[revPBE] AlInN3Sc(11-20) surface in #156, slab thickness = 9.4 Å: theoretical smallest direct gap = 0.446 eV
[PET-MAD-S 1.6 (machine-learned potential)] AlGaInSb3(11-20) surface in #156, slab thickness = 6.6 Å: surface energy = 0.6 J/m2
[PET-OMat-S+D3(BJ) (machine-learned potential)] ordered In0.5Al0.5N in #156, neutral N vacancy (next to 3 Al and 1 In), pure-element reservoirs, 36-atom supercell: defect formation energy = 3.3 eV
[HSEsol] GeN2OTi in #8, substitutional C on the N site (4-fold site), x_C = 8.33%: theoretical widest gap near the Fermi level = 1.602 eV, theoretical gap between filled and empty levels = 1.580 eV, net spin moment of the cell = 1 μB, largest spin moment on one atom = 0.346 μB
[HSE06+D3(BJ)] Al2SeS in R3m: theoretical band gap = 2.0 eV
[r²SCAN] B33 NiTi in Cmcm: theoretical band gap = 0.0 eV; vs measured: NiTi (phase not stated): band gap = 0 eV (metallic, no gap)
[GGA-PBE] ordered Sr0.5Ca0.5TiO3(100) surface in #121, slab thickness = 10.8 Å: theoretical smallest direct gap = 2.630 eV
[SevenNet-0 (machine-learned potential)] ordered W0.5Mo0.5Si2(010) surface in #65, slab thickness = 3.9 Å: surface energy = 1.5 J/m2
[r²SCAN] Ge(111) surface, 9.8 Å slab, dangling bonds saturated with H: electron affinity = 3.9 eV
[PBE+D3] N2SnZn(11-20) surface in #187, slab thickness = 7.3 Å: density of states within about 0.2 eV of the Fermi level = 0.258 states/eV per atom
[GGA-PBEsol] MoSi2-type Au2Al in I4/mmm, (001) surface, 13.1 Å film: work function = 4.9 eV
[GGA-PBEsol] ordered LaAl0.5Ga0.5O3 in #148: energy of mixing from LaGaO3 and LaAlO3 in the R-3c structure = 3.860 meV/atom
[HSE06@PBE] wurtzite AlAs(10-10) surface, slab thickness = 7.0 Å: electron affinity = 3.5 eV; vs measured: AlAs (F-43m): electron affinity = 3.5 eV (approximate value)
[PBE+D4] ordered Bi2Se1.5Te1.5 in #10, 2D form, 2-layer-thick film: ionization energy = 5.2 eV
[GGA-PBEsol] ordered In0.5Ga0.5Sb in #31: volume = 32 Å³/atom
[AM05] rock-salt YAs in Fm-3m: density of states within about 0.4 eV of the Fermi level = 0.120 states/eV per atom